Computed values

C dangling bond back-bonded to three Si atoms near the SiO2/4H-SiC(11-20) interface, 0.9 Å on the 4H-SiC side of interface 2; TASK (remark: one site in one model; shallow levels aren't counted); equilibrium defect charge at EF − EV = 0, referenced to the 4H-SiC valence band: 0.00 e; equilibrium defect charge with EF aligned to the bottom of the conduction band of 4H-SiC: -1 e